Simulation summary

1. Ta₂Nb₅Ir intermetallic (I4/mmm, tetragonal): r2SCAN unscreened plasma energy of free electrons 6.08 eV, least unscreened plasma energy over polarisations 4.98 eV, lowest plasmon 13.93 eV, plasmonic quality −ε1/ε2 at 633 nm 0.24, sunlight absorbed by an opaque piece 33 %, daylight through a 10 nm film 16 %